gallium tantalate (No. 65)
functional: DFT (r2SCAN)
static permittivity: 43.5